Simulation summary

Within PET-OMAD-S (machine-learned potential), SiPdGe (space group P4/nmm) is found to have an E$_{form}$ of -0.01 eV atom⁻¹.
Within PBEsol, rhombohedral N$_2$NbRb (space group R-3m) (remark: doubtful: it includes the strain energy of another functional's geometry) is found to have an E$_{form}$ of -0.75 eV atom⁻¹.
Within PBEsol, alpha-copper indium diselenide (remark: doubtful: it includes the strain energy of another functional's geometry) is found to have an E$_{form}$ of -0.36 eV atom⁻¹. Measurements on CuInSe2 (I-42d) find a formation enthalpy of -200 kJ/mol.
monoclinic FeIrLa$_2$O$_6$ (space group P2$_1$/c) was studied in PBE+U, where its E$_{form}$ equals -2.65 eV atom⁻¹.
Ba3Ti2SnO9 (space group Amm2) was studied in r²SCAN (remark: doubtful: it includes the strain energy of another functional's geometry), where its E$_{form}$ equals -3.06 eV atom⁻¹.
rhombohedral As$_4$Ga$_5$P$_2$Sb (space group R3) was studied in PBEsol, where its E$_{form}$ equals -0.14 eV atom⁻¹.
Within PBE, trigonal Al$_2$Si$_2$Sr (space group P-3m1) is found to have an E$_{form}$ of -0.30 eV atom⁻¹.
orthorhombic HfO$_8$Ti$_3$ (space group Immm) was studied in SevenNet-l3i5+D3(BJ) (machine-learned potential), where its E$_{form}$ equals -3.17 eV atom⁻¹.
cubic Co$_{16}$Sc$_6$Si$_7$ (space group Fm-3m) was studied in PBE, where its E$_{form}$ equals -0.64 eV atom⁻¹.
Within PBEsol, HfZr2GeO8 (space group C222) is found to have an E$_{form}$ of -3.01 eV atom⁻¹.
orthorhombic Ga$_2$Ni$_7$Ti$_4$ (space group Pbam) was studied in PBE, where its E$_{form}$ equals -0.39 eV atom⁻¹.
Within r²SCAN, ordered Ba0.5Ca0.5VO3 (space group P-6m2) (remark: doubtful: it includes the strain energy of another functional's geometry) is found to have an E$_{form}$ of -2.80 eV atom⁻¹.
trigonal AuCoSn$_2$ (space group P-3m1) was studied in PBEsol, where its E$_{form}$ equals -0.19 eV atom⁻¹.
Within r²SCAN, AlC$_2$Hf$_3$ MAX phase (space group P6$_3$/mmc) is found to have an E$_{form}$ of -0.96 eV atom⁻¹.
Fe2Pt3Ni3 (space group Pmmm) was studied in MACE-MPA-0 (machine-learned potential), where its E$_{form}$ equals -0.19 eV atom⁻¹.
CoAg (space group Cmmm) was studied in PBEsol, where its E$_{form}$ equals 0.50 eV atom⁻¹.
cubic Ba$_3$S$_4$Sn (space group Pm-3m) was studied in PBEsol, where its E$_{form}$ equals -1.67 eV atom⁻¹.
rhombohedral CaGe$_7$Ni$_3$ (space group R-3c) was studied in PBE, where its E$_{form}$ equals -0.24 eV atom⁻¹.
monoclinic AsNb$_5$P$_5$Ta (space group Cm) was studied in optB88-vdW (remark: doubtful: it includes the strain energy of another functional's geometry), where its E$_{form}$ equals -0.90 eV atom⁻¹.
hexagonal Ba$_3$SSe$_2$ (space group P-6m2) was studied in r²SCAN+D4 (remark: doubtful: it includes the strain energy of another functional's geometry), where its E$_{form}$ equals -2.32 eV atom⁻¹.
orthorhombic Bi$_2$Co$_3$Cu$_3$In$_2$ (space group Pmm2) was studied in PET-OMat-S (machine-learned potential), where its E$_{form}$ equals 0.27 eV atom⁻¹.
orthorhombic Hf$_2$N$_5$Nb$_2$Zr (space group Immm) was studied in LAK (remark: doubtful: it includes the strain energy of another functional's geometry), where its E$_{form}$ equals -1.50 eV atom⁻¹.
monoclinic IrPt$_2$Te$_6$ (space group C2/m) was studied in vdW-DF-C09, where its E$_{form}$ equals -0.21 eV atom⁻¹.
Within PBEsol, orthorhombic Cu$_3$O$_4$Zn (space group Cmmm) is found to have an E$_{form}$ of -0.65 eV atom⁻¹.
Within r²SCAN, cubic CdIn$_4$MgSe$_8$ (space group F-43m) is found to have an E$_{form}$ of -0.81 eV atom⁻¹.
cubic As$_4$GaIn$_3$ (space group P-43m) was studied in PBEsol (remark: doubtful: it includes the strain energy of another functional's geometry), where its E$_{form}$ equals -0.20 eV atom⁻¹.
Within r²SCAN, rocksalt vanadium carbide is found to have an E$_{form}$ of -0.59 eV atom⁻¹. As measured, VC (Fm-3m) has a formation enthalpy of -105.1 kJ/mol (B1, 298 K).
MgZrN2 (space group R-3m) was studied in WC, where its E$_{form}$ equals -1.74 eV atom⁻¹.
Within MACE-MPA-0 (machine-learned potential), trigonal AlAs$_2$B$_2$P (space group P3m1) is found to have an E$_{form}$ of -0.05 eV atom⁻¹.
CdSn5O6 (space group Cm) was studied in PBE+D3(BJ), where its E$_{form}$ equals -1.28 eV atom⁻¹.
trigonal Ge$_3$HfO$_9$Zr$_2$ (space group P-3m1) was studied in MACE-MPA-0 (machine-learned potential), where its E$_{form}$ equals -2.32 eV atom⁻¹.
trigonal Al$_2$K$_2$SSe$_3$ (space group P3m1) was studied in PET-OMAD-S+D3(BJ) (machine-learned potential), where its E$_{form}$ equals -0.87 eV atom⁻¹.